DFT results

Crystal & Case & Theory & Remark & Result \\
\hline
(Ca, Zr)-codoped w-GaN with Ca on 12.5% and Zr on 12.5% of cation sites & zero pressure, one Ga$_{36}$Ca$_6$Zr$_6$N$_{48}$ SQS & r2SCAN & not checked against measurements & cell parameter a 3.323 Å; unit-cell dimension along the c axis 5.263 Å \\
adsorbate-free β-Si$_3$N$_4$(10$\bar{1}$0) & surface Si atom (bonded to 4 N; 0.7 Å below the surface's top heavy atom; one of 12 alike) & PBEsol ΔSCF on r2SCAN+rVV10 geometries & its lab check passed, but had no case like this & Si 2p3/2 XPS binding energy on the vacuum scale with single-line experimental calibration 106.85 eV; Si 2p3/2 BE shift from the substrate signal -0.43 eV \\
elementary step HI* + * → H* + I* on Mo(110) with 6.2 I/nm² pre-adsorbed & periodic surface cell of 1.12 square nanometres & RPBE//rev-vdW-DF2 & not checked against measurements & energy of reaction with all species adsorbed separately -2.04 eV \\
amorphous In-Zn-O with In:Zn = 5:1 & Zn atom (bonded to 4 O at 1.93 to 2.07 Å), quenched, defect-free, sample ID 2 & HSE06 on r2SCAN geometries & such values missed their lab check; a learned potential made the glass; the sign means little, as η is near 1 & C_Q(⁶⁷Zn) 19.6 MHz \\
bare Ru(0001) versus amorphous HfO2 with 6.7 OH per nm² & initial uptake of tetrakis(dimethylamido)hafnium after the inhibitor trimethylamine (100 Pa; a layer with a one-molecule gap in each cell wherever it stays), precursor at 10 Pa & transition-state theory on optB88-vdW//r2SCAN+rVV10 (no better than guessing on published processes) & r2SCAN+rVV10 missed its lab check on sticking probabilities; first steps on ideal surfaces, not a film's selectivity; one patch of a glass that a learned potential made; this approach missed its lab check on selectivity; uptake on Ru(0001) may be too high & decadic logarithm of the uptake rate ratio r(Ru(0001))/r(HfO$_2$) at 150 °C -5.9; decadic logarithm of the uptake rate ratio r(Ru(0001))/r(HfO$_2$) at 250 °C -6.8; decadic logarithm of the uptake rate ratio r(Ru(0001))/r(HfO$_2$) at 350 °C -7.4 \\
amorphous InGaZnO4 of low density (4.75 g/cm³) & In atom (bonded to 5 O; 3.41 Å from the defect) at interstitial H (charge +1; as a hydroxyl; nearest metals Ga at 2.5 Å, In at 2.8 Å, In at 2.9 Å, In at 3.0 Å and In at 3.0 Å) & HSE06 on r2SCAN geometries & such values missed their lab check, which had only other elements; a learned potential made the glass; includes a lasting rearrangement of the glass & quadrupole coupling constant C_Q of ¹¹⁵In -189 MHz \\
interstitial H in amorphous In-Ga-Zn oxide (In:Ga:Zn = 2:1:2) & 161-atom sample no. 3, Fermi level at the conduction band minimum, against ½H2 & DD-PBE0 & a learned potential made the glass; the activation energy is too high, to judge by measurements & ΔE$_f$(min) + ΔE$_m$(long-range) for charge state +1 0.39 eV \\
gaseous AsFCl2 & name: dichlorofluoroarsine & r2SCAN-D4//ωB97X-D3(BJ) & this method's mean absolute error is over its lab check's limit & vertical ionization energy 10.98 eV \\
amorphous In-Ga-Zn oxide (In:Ga:Zn = 1:3:2) & O atom (neighbours Ga at 1.87 Å (which has 4 O), Zn at 1.95 Å (4 O), In at 2.15 Å (6 O), In at 2.24 Å (6 O)), defect-free, quenched sample 2 & HSE06 ΔSCF on r2SCAN geometries & not checked against measurements; a learned potential made the glass & ΔE$_B$(O 1s) with respect to the pristine-film O average 0.22 eV \\
H_O (one H on an O site) in amorphous In-Ga-Zn oxide with In:Ga:Zn = 2:1:1 & site-averaged, E$_F$ at the CBM, relative to ½O$_2$ and ½H$_2$ & HISS & a learned potential made the glass; not checked against measurements; some of its traps are shallow in r2SCAN, and may ionise in a larger cell & formation energy at charge -1 4.87 eV \\
thiophene adsorbed on bare C54-TiSi2(001) & undissociated, 0.64 molecules/nm² & r2SCAN+rVV10 & the thin slab distorts; the surface is metastable, as it has a lower form & slab deformation energy 0.40 eV; deformation energy of the adsorbate 2.20 eV; interaction energy of adsorbate and substrate frozen in their adsorbed geometries -4.38 eV; nonlocal correlation contribution to the adsorption energy (dispersion) -0.46 eV \\
Ge:Hf$_{0.5}$Zr$_{0.5}$O$_2$ in the antipolar Pbca phase, 6.25 cation% Ge & polar-phase (001) in-plane lattice, ε$_∥$ = +3%, this phase in its lowest-energy epitaxial orientation, single quasirandom Hf$_{15}$Zr$_{15}$Ge$_2$O$_{64}$ supercell & r2SCAN+rVV10 & - & effective CN of Ge 4.8; average bond distance of Ge to its bonded neighbors 1.902 Å; effective CN of Hf 6.7; average bond distance of Hf to its bonded neighbors 2.154 Å; effective CN of Zr 6.6; average bond distance of Zr to its bonded neighbors 2.166 Å \\
a single Ru adatom on bare InAs(110) & - & r2SCAN+rVV10 & this method missed its lab check on metal adatoms; the adatom is metastable, as it's lower once it enters or rearranges the surface; functionals disagree on its spin & atomic adsorption energy with respect to the isolated atom (negative means binding) -3.074 eV \\
gas-phase reaction Al(C2H5)3 → AlH(C2H5)2 + C2H4 & - & CCSD(T)//PBE0-D3(BJ) & the same calculation in ωB97M-V missed its lab check & heat of reaction, ΔH, at 298 K 115.4 kJ/mol \\
the gas-phase reaction MoF2(OH)3 → MoF(OH)3 + F & - & ωB97M(2)//PBE0-D3(BJ) & - & BDE at 298 K 440.4 kJ/mol \\
asymmetric 48.6° grain boundary (2 -5 0)/(-14 -1 8) (Σ87) in fcc Cu & - & r2SCAN & - & radius of the largest empty sphere, measured to the nearest nucleus 2.01 Å \\